Simulation summary

Formula & System & Functional & Remark & Result \\
\hline
(111) facet of Al$_3$Sc, Al/Sc-terminated, with adsorbed OH & lateral cell area: 1.16 nm² & rev-vdW-DF2 & not checked against measurements & mean formation energy per adsorbate (0.9 per nm², against H2O(g) and H2(g)) -1.51 eV; mean formation energy per adsorbate (3.4 per nm², against H2O(g) and H2(g)) -1.46 eV; mean formation energy per adsorbate (6.9 per nm², against H2O(g) and H2(g)) -1.43 eV; mean formation energy per adsorbate (10.3 per nm², against H2O(g) and H2(g)) -1.40 eV; mean formation energy per adsorbate (13.8 per nm², against H2O(g) and H2(g)) -1.34 eV \\
adsorbed CN on the Si-terminated (112) surface of tetragonal WSi$_2$ & lateral cell area: 1.24 nm² & r²SCAN+rVV10//rev-vdW-DF2 & not checked against measurements; the surface itself rearranges; lies above a mixture of thinner and denser layers in rev-vdW-DF2 & mean formation energy per adsorbate (6.4 per nm², against CH4(g), NH3(g) and H2(g)) 2.89 eV; mean formation energy per adsorbate (8.0 per nm², against CH4(g), NH3(g) and H2(g)) 2.97 eV \\
adlayer of SiF on the Si termination of CoSi$_2$(111) & lateral cell area: 1.12 nm² & optB88-vdW//rev-vdW-DF2 & not checked against measurements & mean formation energy per adsorbate (11.7 per nm², against HF(g), SiH4(g) and H2(g)) -1.33 eV \\
adlayer of (CH$_3$)$_3$CN on the Si termination of Mo$_5$Si$_3$(110) & lateral cell area: 1.01 nm² & RPBE//rev-vdW-DF2 & not checked against measurements; the surface itself rearranges; a forced packing, past saturation & mean formation energy per adsorbate (5.0 per nm², against CH4(g), NH3(g) and H2(g)) 5.37 eV \\
an adlayer of CHC on Si-terminated C49-TiSi2(021) (axes a < c < b) & 1.36 nm² cell & rev-vdW-DF2 & not checked against measurements; the surface itself rearranges & mean formation energy per adsorbate (15.5 per nm², against CH4(g) and H2(g)) 3.68 eV \\
an adlayer of SiCl on Rh(211) & 1.07 nm² cell & optB88-vdW//rev-vdW-DF2 & the surface itself rearranges; a forced packing, past saturation & mean formation energy per adsorbate (12.2 per nm², against SiH4(g), HCl(g) and H2(g)) -2.14 eV \\
an adlayer of atomic N on W(110) & 1.14 nm² cell & RPBE//rev-vdW-DF2 & the surface itself rearranges; a forced packing, past saturation & mean formation energy per adsorbate (16.7 per nm², against N2(g)) -0.45 eV \\
C5H5 adsorbed on Pt(111) & lateral cell area: 1.29 nm² & rev-vdW-DF2 & not checked against measurements & mean formation energy per adsorbate (0.8 per nm², against CH4(g) and H2(g)) 3.92 eV; mean formation energy per adsorbate (1.6 per nm², against CH4(g) and H2(g)) 4.07 eV; mean formation energy per adsorbate (2.3 per nm², against CH4(g) and H2(g)) 4.12 eV; mean formation energy per adsorbate (3.1 per nm², against CH4(g) and H2(g)) 4.35 eV \\
CH$_3$O adlayer on the Ir(111) surface & lateral cell area: 1.03 nm² & r²SCAN+rVV10//rev-vdW-DF2 & - & mean formation energy per adsorbate (8.7 per nm², against CH4(g), H2O(g) and H2(g)) 1.27 eV; mean formation energy per adsorbate (9.7 per nm², against CH4(g), H2O(g) and H2(g)) 1.40 eV; mean formation energy per adsorbate (10.7 per nm², against CH4(g), H2O(g) and H2(g)) 1.54 eV \\
I/NbSi$_2$(10$\bar{1}$2) adlayer system with atomic I on the Si termination & lateral cell area: 1.53 nm² & rev-vdW-DF2 & not checked against measurements; the surface itself rearranges & mean formation energy per adsorbate (6.5 per nm², against I2(g)) -1.49 eV; mean formation energy per adsorbate (7.8 per nm², against I2(g)) -1.27 eV \\
an adlayer of atomic O on Si-terminated MnP-type RhSi(011) (axes b < a < c) & 1.58 nm² cell & r²SCAN+rVV10//rev-vdW-DF2 & not checked against measurements; the surface itself rearranges; at best metastable in rev-vdW-DF2; may be far too high, as forms that rebuild the surface were set aside & mean formation energy per adsorbate (15.2 per nm², against O2(g)) -2.32 eV \\
NH adlayer on the Ni(111) surface & lateral cell area: 0.85 nm² & r²SCAN+rVV10//rev-vdW-DF2 & not checked against measurements; a forced packing, past saturation & mean formation energy per adsorbate (16.5 per nm², against NH3(g) and H2(g)) 0.98 eV \\
Al(CH$_3$) adlayer on the Mo(110) surface & lateral cell area: 1.12 nm² & RPBE//rev-vdW-DF2 & not checked against measurements & mean formation energy per adsorbate (0.9 per nm², against Al(s), CH4(g) and H2(g)) -0.35 eV; mean formation energy per adsorbate (3.6 per nm², against Al(s), CH4(g) and H2(g)) -0.48 eV; mean formation energy per adsorbate (7.1 per nm², against Al(s), CH4(g) and H2(g)) -0.40 eV; mean formation energy per adsorbate (8.9 per nm², against Al(s), CH4(g) and H2(g)) -0.28 eV; mean formation energy per adsorbate (9.8 per nm², against Al(s), CH4(g) and H2(g)) -0.09 eV; mean formation energy per adsorbate (10.7 per nm², against Al(s), CH4(g) and H2(g)) 0.05 eV \\
an adlayer of atomic F on Si-terminated hexagonal MoSi2(10-11) & 1.07 nm² cell & rev-vdW-DF2 & not checked against measurements; the surface itself rearranges; at best metastable in rev-vdW-DF2; may be far too high, as forms that rebuild the surface were set aside & mean formation energy per adsorbate (15.0 per nm², against F2(g)) -3.92 eV; mean formation energy per adsorbate (16.9 per nm², against F2(g)) -3.86 eV; mean formation energy per adsorbate (19.7 per nm², against F2(g)) -3.78 eV \\
N(CH$_3$)$_2$-covered Sc/Si-terminated ScSi(010) (c < a < b setting) & lateral cell area: 1.16 nm² & RPBE//rev-vdW-DF2 & not checked against measurements; the program warned about an electronic state & mean formation energy per adsorbate (4.3 per nm², against CH4(g), NH3(g) and H2(g)) 1.92 eV; mean formation energy per adsorbate (6.0 per nm², against CH4(g), NH3(g) and H2(g)) 2.56 eV \\
an adlayer of RuCp on Ru(0001) & 1.02 nm² cell & r²SCAN+rVV10//rev-vdW-DF2 & not checked against measurements & mean formation energy per adsorbate (1.0 per nm², against Ru(s), CH4(g) and H2(g)) 5.45 eV; mean formation energy per adsorbate (2.0 per nm², against Ru(s), CH4(g) and H2(g)) 5.55 eV; mean formation energy per adsorbate (2.9 per nm², against Ru(s), CH4(g) and H2(g)) 5.55 eV; mean formation energy per adsorbate (3.9 per nm², against Ru(s), CH4(g) and H2(g)) 5.66 eV \\